Calculated properties

Q: What does harmonic transition-state theory on r²SCAN+rVV10//rev-vdW-DF2 give for the Ru(0001) surface reaction step Al(CH3)2(s) + RuCl4(s) → Al(CH3)2Cl(s) + RuCl3(s), with (s) denoting an adsorbed surface species (remark: the same calculation in rev-vdW-DF2 missed its lab check on barriers; only an estimate, as no saddle converged)?
A: The base-10 logarithm of the per-site forward rate constant in s⁻¹ at 200 °C and unit coverages is 7.4, the base-10 logarithm of the per-site forward rate constant in s⁻¹ at 300 °C and unit coverages is 8.3, the base-10 logarithm of the per-site forward rate constant in s⁻¹ at 400 °C and unit coverages is 8.9 and the base-10 logarithm of the per-site reverse rate constant in s⁻¹ at 300 °C and unit coverages is 11.6.

Task: estimate the harmonic transition-state theory on RPBE//rev-vdW-DF2 result for the reaction Mo(PhEt)2* + O* → Mo(PhEt)* + cyclo[C(CH2CH3)(O)CHCHCHCHCH]* on Mo(110) (PhEt: ethylbenzene) (remark: the path may rise further; only an estimate, as no saddle converged).
Answer: base-10 logarithm of the per-site forward rate constant in s⁻¹ at 200 °C and unit coverages -2.2, base-10 logarithm of the per-site forward rate constant in s⁻¹ at 300 °C and unit coverages 0.3, base-10 logarithm of the per-site forward rate constant in s⁻¹ at 400 °C and unit coverages 2.1 and base-10 logarithm of the per-site reverse rate constant in s⁻¹ at 300 °C and unit coverages -5.6

Q: What does harmonic transition-state theory on r²SCAN+rVV10//rev-vdW-DF2 give for the reaction CHCHCHCCCHO* + O* → CCHCHCCCHO* + OH* on Ir(211) (remark: the same calculation in rev-vdW-DF2 missed its lab check on barriers)?
A: The base-10 logarithm of the per-site forward rate constant in s⁻¹ at 200 °C and unit coverages is -3.6, the base-10 logarithm of the per-site forward rate constant in s⁻¹ at 300 °C and unit coverages is -0.8, the base-10 logarithm of the per-site forward rate constant in s⁻¹ at 400 °C and unit coverages is 1.3 and the base-10 logarithm of the per-site reverse rate constant in s⁻¹ at 300 °C and unit coverages is -2.7.

Task: estimate the harmonic transition-state theory on rev-vdW-DF2 result for the reaction of adsorbed Rh(CH2CHCH2) with adsorbed O to give adsorbed Rh and adsorbed CH2CH(CH2)O on the (211) surface of rhodium (remark: this method missed its lab check on barriers).
Answer: base-10 logarithm of the per-site forward rate constant in s⁻¹ at 200 °C and unit coverages -8.2, base-10 logarithm of the per-site forward rate constant in s⁻¹ at 300 °C and unit coverages -4.7, base-10 logarithm of the per-site forward rate constant in s⁻¹ at 400 °C and unit coverages -2.2 and base-10 logarithm of the per-site reverse rate constant in s⁻¹ at 300 °C and unit coverages 8.0

Q: What does harmonic transition-state theory on rev-vdW-DF2 give for the elementary step Ir(CH2CHCH2)(CO)3* → Ir(CH2CHCH2)(CO)2* + CO* on IrAl(110) with mixed Al/Ir termination (remark: this method missed its lab check on barriers)?
A: The log10 of the rate constant of the forward reaction in s⁻¹ at 200 °C is 7.7, the log10 of the rate constant of the forward reaction in s⁻¹ at 300 °C is 8.6, the log10 of the rate constant of the forward reaction in s⁻¹ at 400 °C is 9.2, the base-10 logarithm of the per-site reverse rate constant in s⁻¹ at 300 °C and unit coverages is 0.4 and the log10 of the reactive sticking probability at 300 °C is 0.0.

Task: estimate the harmonic transition-state theory on RPBE//rev-vdW-DF2 result for the reaction cyclo[CH(SiCl)CHCHCHCH]* → (Cp)* + SiCl* on Si-terminated TaSi2(10-12).
Answer: log10 of the rate constant of the forward reaction in s⁻¹ at 200 °C 7.7, log10 of the rate constant of the forward reaction in s⁻¹ at 300 °C 8.9, log10 of the rate constant of the forward reaction in s⁻¹ at 400 °C 9.7 and base-10 logarithm of the per-site reverse rate constant in s⁻¹ at 300 °C and unit coverages 4.9

Task: estimate the harmonic transition-state theory on RPBE//rev-vdW-DF2 result for the reaction NH3* + Br* → NH2* + HBr* on Si-terminated hexagonal MoSi2(10-11) (remark: the surface itself rearranges).
Answer: base-10 logarithm of the per-site forward rate constant in s⁻¹ at 200 °C and unit coverages 0.2, base-10 logarithm of the per-site forward rate constant in s⁻¹ at 300 °C and unit coverages 2.4 and base-10 logarithm of the per-site forward rate constant in s⁻¹ at 400 °C and unit coverages 4.0

Task: estimate the harmonic transition-state theory on RPBE//rev-vdW-DF2 result for the reaction Mo(NH)Br2* → MoNBr2* + H* on Mo/N-terminated β-Mo2N(001) (remark: a lower path, on which other bonds change too, may exist).
Answer: log10 of the rate constant of the forward reaction in s⁻¹ at 200 °C 1.8, log10 of the rate constant of the forward reaction in s⁻¹ at 300 °C 4.0, log10 of the rate constant of the forward reaction in s⁻¹ at 400 °C 5.5 and base-10 logarithm of the per-site reverse rate constant in s⁻¹ at 300 °C and unit coverages -0.7

Task: estimate the harmonic transition-state theory on RPBE//rev-vdW-DF2 result for cleavage of SiCl2N(CH3)2* into N(CH3)2* and SiCl2* on IrSi(011) terminated by Si (axis convention b < a < c).
Answer: log10 of the rate constant of the forward reaction in s⁻¹ at 200 °C 8.6, log10 of the rate constant of the forward reaction in s⁻¹ at 300 °C 9.4, log10 of the rate constant of the forward reaction in s⁻¹ at 400 °C 10.0 and base-10 logarithm of the per-site reverse rate constant in s⁻¹ at 300 °C and unit coverages 6.5

Q: What does harmonic transition-state theory on r²SCAN+rVV10//rev-vdW-DF2 give for the reaction Al(dmap)* → Al* + dmap* on Ni(111) (dmap: 1-dimethylamino-2-propoxide) (remark: the same calculation in rev-vdW-DF2 missed its lab check on barriers; DFT didn't follow the whole path)?
A: The log10 of the rate constant of the forward reaction in s⁻¹ at 200 °C is -3.9, the log10 of the rate constant of the forward reaction in s⁻¹ at 300 °C is -1.1, the log10 of the rate constant of the forward reaction in s⁻¹ at 400 °C is 0.8 and the base-10 logarithm of the per-site reverse rate constant in s⁻¹ at 300 °C and unit coverages is 7.2.

Q: What does harmonic transition-state theory on r²SCAN+rVV10//rev-vdW-DF2 give for decomposition of adsorbed CH3C(N)NC(CH)O to adsorbed CH3C(N)N and adsorbed CHCO on the Cu(111) surface (remark: the same calculation in rev-vdW-DF2 missed its lab check on barriers)?
A: The log10 of the rate constant of the forward reaction in s⁻¹ at 200 °C is 3.7, the log10 of the rate constant of the forward reaction in s⁻¹ at 300 °C is 5.5, the log10 of the rate constant of the forward reaction in s⁻¹ at 400 °C is 6.8 and the base-10 logarithm of the per-site reverse rate constant in s⁻¹ at 300 °C and unit coverages is 9.4.

Task: estimate the harmonic transition-state theory on optB88-vdW//rev-vdW-DF2 result for the reaction Al(MeCp)I* → AlI* + (MeCp)* on Al/Sc-terminated Al3Sc(111) (remark: the same calculation in rev-vdW-DF2 missed its lab check on barriers; an adsorbate has partly split).
Answer: log10 of the rate constant of the forward reaction in s⁻¹ at 200 °C 10.0, log10 of the rate constant of the forward reaction in s⁻¹ at 300 °C 10.4 and log10 of the rate constant of the forward reaction in s⁻¹ at 400 °C 10.6